At the r2SCAN level, manganese germanide (MnGe2) (I4/mcm) shows a Mn-3d N(E_F) per eV per Mn atom of 0.72, a Ge-4s N(E_F) per eV per Ge atom of 0.031 and a Ge-4p N(E_F) per eV per Ge atom of 0.27.
According to r2SCAN, intermetallic LaCo2Ni3 (Pmma) has a La-5d N(E_F) per eV per La atom of 0.31, a La-4f N(E_F) per eV per La atom of 0.053, a Co-3d N(E_F) per eV per Co atom of 0.67 and a Ni-3d N(E_F) per eV per Ni atom of 0.46.
According to r2SCAN, europium zirconium arsenide (EuZrAs2) (R-3m) has a Eu-5d N(E_F) per eV per Eu atom of 0.098, a Eu-4f N(E_F) per eV per Eu atom of 1.20, a Zr-4d N(E_F) per eV per Zr atom of 0.24, an As-4s N(E_F) per eV per As atom of 0.001 and an As-4p N(E_F) per eV per As atom of 0.11.
At the r2SCAN level, intermetallic Ni2TaIn (P4/mmm) shows a Ni-3d N(E_F) per eV per Ni atom of 0.35, a Ta-5d N(E_F) per eV per Ta atom of 0.72, an In-5s N(E_F) per eV per In atom of 0.036 and an In-5p N(E_F) per eV per In atom of 0.16.
At the r2SCAN+rVV10 level, Na3BaYb2BiSb2 (Amm2) shows a Sb-5p N(E_F) per eV per Sb atom of 0.004.
At the r2SCAN level, strontium iridium germanide (Sr2Ir5Ge4) (Fmmm) shows a Sr-4d N(E_F) per eV per Sr atom of 0.27, an Ir-5d N(E_F) per eV per Ir atom of 0.38, a Ge-4s N(E_F) per eV per Ge atom of 0.055 and a Ge-4p N(E_F) per eV per Ge atom of 0.24.